Simulation summary

ωB97M-V//ωB97X-D3(BJ) gives the dissociation of TaH₂Cl₂⁻ into TaHCl₂⁻ and H in the gas phase (remark: not checked against measurements; a ground state's spin is unsure) a dissociation energy at 0 K of 3.35 eV. r2SCAN + Landauer transport gives the Σ11 (113)[1-10] symmetric tilt grain boundary in rock-salt HfN (remark: this method missed its lab check on pure metals' clean boundaries; may not be converged) a resistance–area product (RA) of 5.10 fΩ m², a mean reflection coefficient for electrons of 85.2 % and a specific Landauer conductance (per unit area) of 0.1670 ×10¹⁵ S/m². LAK ΔSCF on r2SCAN geometries gives an In atom (neighbours O at 2.11, 2.12, 2.17, 2.21 and 2.31 Å; H at 1.91 Å; nearest metal Ga at 3.27 Å; 1.92 Å from the defect) at interstitial H (charge -1; as H on metal; nearest metals In at 1.9 Å, In at 2.0 Å, Zn at 2.2 Å, Ga at 3.2 Å and Zn at 3.3 Å) in InGaZnO₄ (amorphous, low density, 5.53 g/cm³) (remark: not checked against measurements; a learned potential made the glass; usually not the lowest form at this charge; without the cell's charged background, about 0.2 eV higher per unit of positive charge) an In 3d XPS binding energy shift vs. the mean over In atoms in the defect-free film of -0.36 eV. r2SCAN+rVV10 predicts that the reaction Ti-O + H2O → Ti-OH + H-O of one molecule with one Ti-O bond in TiSi₂O₆ in non-crystalline form (at one 1.75 Å bond picked for a low transition state, with the attacked Ti bonded to 4 O, and the leaving O to 2 Ti at an angle of 99° to the bond) (remark: a learned potential made the glass; other bonds change too; the attacked bond doesn't fully break; counted from a lower form of the glass) has a transition-state ΔZPE with respect to the free molecule and the bare glass of 0.01 eV and a ZPE correction to the reaction energy (from the gas-phase molecule and pristine glass) of 0.08 eV. HSE gives N on Ga's site in wurtzite GaN (P63mc) (charge -1, spin 1/2, about Cs symmetry, nucleus: Ga with 4 N at 1.92 to 1.99 Å, 2.75 Å from the atom with the most spin, mean of 2 alike) a ⁶⁹Ga quadrupole coupling constant of 15.4 MHz, an EFG asymmetry parameter η of 0.53, a net spin within the atom's Voronoi cell of 0.023 electrons, a net s-electron spin within the atom's projector augmented-wave sphere of 0.009 electrons, a l = 1 component of the spin population in the atom's PAW sphere of 0.013 electrons and a d-projected spin magnetization within the atom's PAW sphere of 0.004 electrons. r²SCAN gives a Ga atom (neighbours O at 1.82, 1.83, 1.84 and 1.87 Å; nearest metal Ga at 3.08 Å; 4.81 Å from the defect) at an O vacancy (charge +1; the missing O was bonded to 2 Ga and 1 Zn; nearest metals Ga at 1.8 Å, Zn at 2.0 Å, Ga at 2.7 Å, Ga at 3.2 Å and Ga at 3.7 Å) in non-crystalline Ga-Zn oxide of metal composition Ga:Zn = 5:1 (remark: not checked against measurements; a learned potential made the glass; this method's Ga and In couplings were 30 to 70% too small in two measured radicals; the isotropic part lacks core polarization; this form is never the stable one in HSE06) an isotropic hyperfine parameter for ⁶⁹Ga of 61.3 MHz, a smallest-magnitude principal value of the ⁶⁹Ga hyperfine tensor of 59.4 MHz, a ⁶⁹Ga hyperfine principal value (intermediate in magnitude) of 59.9 MHz and a largest-magnitude principal component of the gallium-69 hyperfine interaction of 64.7 MHz. r2SCAN+rVV10 predicts that a surface O atom (bonded to H and 2 Hf; 0.1 Å above the adsorbate-free surface's top heavy atom) beside reacted HBr (split into Br (on Hf) and H (on O)) on clean monoclinic HfO₂(1̄11) slab (coverage 0.76 per nm²) (remark: other products may be lower) has a d(O–H) of 0.97 angstrom, a min. O-Hf bond distance of 2.15 angstrom and a maximum O–Hf bond length of 2.17 angstrom. RPBE-D3//r2SCAN+rVV10 predicts that the WCl₅/Si(100) adsorption system, bare p(2×2) substrate with buckled dimers (coverage 0.85 per nm², intact) (remark: the same calculation in r2SCAN+rVV10 missed its lab check; at best metastable, as a reacted form is lower in r2SCAN+rVV10) has an electronic adsorption energy ΔE_ads, exothermic negative of -2.38 eV. r²SCAN gives magnesium interstitial migration in low quartz (silica) (path: the lowest for long-range travel along one line, charge +2) (remark: not checked against measurements) a lowest principal value of the elastic dipole difference, saddle point minus orientation-averaged ground state (positive = expansive) of -2.2 eV, a second-largest eigenvalue of the migration dipole tensor P_sad − ⟨P_gs⟩, ground state averaged over its orientations, positive sign for dilation of 1.1 eV and a largest principal value of the saddle-point elastic dipole tensor relative to the orientationally averaged ground-state dipole tensor (positive for lattice expansion) of 2.1 eV. HSE06 (relaxed in HSE06) predicts that O-site N in amorphous In-Zn mixed oxide ([In]:[Zn] = 1:3) (at an O site originally bonded to Zn at 1.96 Å, Zn at 1.96 Å, Zn at 2.00 Å, Zn at 2.05 Å, Fermi level at the conduction band minimum, against ½N2 and ½O2) (remark: a learned potential made the glass; not checked against measurements, and a related check on crystals missed; one site in one model) has an E^f (q = +1) of 5.85 eV, an E^f (q = 0) of 4.72 eV and an E^f (q = -1) of 3.90 eV. r2SCAN+rVV10 predicts that a substrate-free ZrO₂ film 6 cation layers thick, cut parallel to the (101) plane of the tetragonal P42/nmc crystal (indexed on a 3.6 × 3.6 × 5.2 Å cell, 1×2 cell, bare, doped with 2 Y for Zr and 1 O vacancy per 91 Å² cell, dopants in the middle layers) (remark: not checked against measurements) has a solution energy relative to bixbyite Y₂O₃ and monoclinic ZrO₂ of 0.045 eV per Y and an unsigned change in vacuum-level step relative to the undoped film of 0.22 eV. transition-state theory on optB88-vdW//r2SCAN+rVV10 predicts that the reaction O-H* + Ru(EtCp)2 → O-Ru(EtCp)* + EtCpH (Ru(EtCp)2 = bis(ethylcyclopentadienyl)ruthenium) at a full inhibitor layer of aniline (bound by aniline + OH* → C6H6N* + H2O; 2.7 per nm²), less one molecule per cell, on amorphous TiO₂ with 4.1 OH/nm² (1.46 nm² cell, gas at 10 Pa) (remark: not checked against measurements; one patch of a glass that a learned potential made; the separated products may be too high; with estimated vibrations) has a −k_B d ln k_des/d(1/T) of the gaseous product at 250 °C of 1.07 eV and a log10 of the first-order rate constant for desorption of the gaseous product in s⁻¹ at 250 °C of 7.9. r2SCAN+rVV10//rev-vdW-DF2 predicts that the reaction HF* → F* + H* on Ir(111) precovered with 7.8 F per nm² (1.03 nm² cell) (remark: the same calculation in rev-vdW-DF2 missed its lab check on clean surfaces' barriers; only an estimate, as no saddle converged; a reactant or product has no intact minimum) has a reverse E_a relative to isolated adsorbed products of 0.65 eV, an E_TS − E(gas-phase reactant) of 0.36 eV and a transition-state destabilisation relative to the clean surface, both energies referenced to the gas (positive = less stable) of 0.14 eV. r2SCAN+rVV10 predicts that Sc-doped, O-deficient tetragonal HfO₂ (P42/nmc) with Sc on 6.25% of cation sites and compensating vacancies on 1.56% of O sites (stress-free, one quasi-random Hf30Sc2O63 cell) has an average transverse effective charge Z*_T of Sc of 3.94 e, an average transverse effective charge Z*_T of Hf of 5.26 e and an average transverse effective charge Z*_T of O of -2.63 e. rev-vdW-DF2 predicts that NH2NH adsorbed on Ru(0001) precovered with 1.3 dmbd per nm² (1.59 nm² cell, dmbd: 2,3-dimethylbutadiene) (remark: this method missed its lab check on clean surfaces) has a formation energy relative to NH₃(g) and H₂(g) of 0.28 eV. r2SCAN+rVV10 gives a free-standing (0001) film of 6 cation layers cut from wurtzite (P63mc) AlN (2×2 cell, with 2 × (OH⁻ added on the positive face and H⁺ added on the negative face) per 33 Å² cell) (remark: not checked against measurements) a ratio of mid-film to bulk polar displacement along the bulk polar direction of 84 %, a size of the in-plane polar shift between the cation and anion sublattices in the middle of the film of 0.000 angstrom and a surface-normal component of the polar displacement at mid-thickness (cations vs. anions, toward the positive face) of 0.494 angstrom.